First-principles data

| compound | symmetry | system | theory | remark | result |
|---|---|---|---|---|---|
| Nb2TaVGe2 | Immm | - | GGA-PBEsol | - | DOS near E_F (about ±0.2 eV) 0.634 states/eV per atom |
| Ta4Rh | I4/m | - | BEEF-vdW | - | DOS near E_F (about ±0.2 eV) 0.711 states/eV per atom |
| LuTeF | Cmcm | - | PET-MAD-S 1.6+D3(BJ) (machine-learned potential) | - | ΔH_f -2.8 eV/atom |
| PtCoO2 delafossite | - | - | GGA-PBEsol | - | DOS near E_F (about ±0.2 eV) 0.199 states/eV per atom |
| SrSn2Te3 | P-3m1 | - | HSE12 | - | elastic constant C13 30.84 GPa; elastic constant C33 64.79 GPa; elastic constant C44 38.59 GPa; Poisson's ratio (Hill) 0.242; polycrystalline longitudinal sound velocity 3.623 km/s; transverse acoustic velocity v_T in polycrystalline form 2.115 km/s |
| SnPb2STe2 | C2/c | - | HSE06 | - | ρ 7.315 g/cm3; ⟨d_NN⟩ 3.062 Å; lattice parameter a 7.716 Å; lattice parameter b 13.32 Å; lattice constant c 7.712 Å; β angle of the conventional unit cell 109.9 deg |
| ScAgNiGa | P63mc | - | revTPSS | - | DOS near E_F (about ±0.2 eV) 0.547 states/eV per atom |
| C6H12N2O4 | P-1 | - | HSE06+D3 | - | computed bandgap energy 4.8 eV |
| Ba2Ag2O2Se | Immm | - | HSE06 | - | computed bandgap energy 1.1 eV |
| HfZrGa2 | P21/c | - | GGA-PBEsol | - | ΔH_f -0.6 eV/atom |
| PbZrS3 | Pm-3m | - | MACE-MPA-0 (machine-learned potential) | without LO-TO splitting | highest-frequency Γ mode without LO–TO splitting 323 cm^-1 |
| TiNb2WSe8 | Pmm2 | - | r²SCAN+D3(BJ) | - | DOS near E_F (about ±0.4 eV) 0.374 states/eV per atom; spin polarization ratio near the Fermi energy 14.01 %; highest spin magnetic moment among all atomic sites 0.466 Bohr magnetons |
| Mg6SSeTe4 | P3m1 | +3.38% shear strain between [0001] and [11-20] | SevenNet-l3i5+D3(BJ) (machine-learned potential) | - | E(ε) − E(0) 1.202 meV/atom; σ_shear 0.383 GPa |
| LuFeNSe | P4/mmm | - | GGA-PBEsol | not the ground state | polycrystalline longitudinal sound velocity 4.715 km/s; transverse acoustic velocity v_T in polycrystalline form 2.603 km/s; θ_D from the mean sound velocity 347.9 K |
| CoFe3Ni4 | P4/mmm | - | r²SCAN | - | computed bandgap energy 0.0 eV |
| C5H9F4Hg2NO2 | P1 | - | r²SCAN+D3(BJ) | - | average volume per atom 10 Å³/atom |
| In2PbC | P63/mmc | on the lattice of In2SnC | HSE06 | - | computed bandgap energy 0.0 eV |
| VNi2Te6 | C2/m | - | r²SCAN+rVV10 | - | DOS near E_F (about ±0.2 eV) 0.296 states/eV per atom; spin polarization ratio near the Fermi energy 22.82 %; highest spin magnetic moment among all atomic sites 1.973 Bohr magnetons |
| C12H16HgN2S8 | C2/m | - | rVV10 | - | average volume per atom 14 Å³/atom |
| Y4N3 | R-3m | at 16 GPa | r²SCAN | doubtful: the average over energy may be far from the value at the Fermi level itself, and can even change the other way | DOS near E_F (about ±0.2 eV) 0.229 states/eV per atom |
| SeBr3 | Cm | on the lattice of TeBr3 | HSE06+D3 | - | ⟨d_NN⟩ 2.459 Å; average nearest-neighbor distance at the 5-coordinate Se site 2.536 Å |
| NiRh2Ge3 | P-3m1 | - | WC | - | DOS near E_F (about ±0.2 eV) 0.530 states/eV per atom |
| CoNiP | P4/nmm | +1.5% biaxial strain in the (100) plane | WC | - | computed bandgap energy 0.0 eV |
| Ti2Pt2InSb | I-42d | +2.4% biaxial strain in the (001) plane | r²SCAN | - | computed min. direct gap 0.878 eV |
| Y3PbC | Pm-3m | +1.6% biaxial strain in the (110) plane | TM | - | average volume per atom 24 Å³/atom |
| Na6AsPS8 | Pm | +2% uniaxial strain along [001] | r²SCAN | doubtful | harmonic average of the effective mass of holes over crystal directions 4.760 m_e |
| PdTe5 | Cmmm | - | MACE-MPA-0 (machine-learned potential) | - | ΔH_f -0.2 eV/atom |
| BaSr5Au4Zn4As8 | C2/m | - | GGA-PBEsol | - | average volume per atom 24 Å³/atom |
| Ga2InPAs2 | P3m1 | - | HSE06 | - | average volume per atom 24 Å³/atom |
| TiNiCu2 | P4/nmm | - | HSE06 | - | DOS near E_F (about ±0.2 eV) 0.357 states/eV per atom; elastic constant C11 176.1 GPa; elastic constant C12 176.7 GPa; elastic constant C13 101.6 GPa; elastic constant C33 254.8 GPa; elastic constant C44 68.62 GPa |
| Zr2CoNiSb2 | P-4m2 | - | PBEsol+SOC | - | computed bandgap energy 0.0 eV |
| MnNi6Zn | P-6m2 | - | r²SCAN | - | lattice parameter a 5.034 Å; lattice constant c 4.075 Å; ρ 8.772 g/cm3; ⟨d_NN⟩ 2.483 Å; shortest Ni nearest-neighbour distance 2.458 Å; first-shell Ni bond distance (max.) 2.576 Å |